Calculated properties

| Crystal | Symmetry | Case | Theory | Work function [eV] |
|---|---|---|---|---|
| orthorhombic copper iron sulfide (CuFe2S3) | Pnma | (010) slab, 14.4 Å thick film | HSE06 hybrid DFT | 5.5 |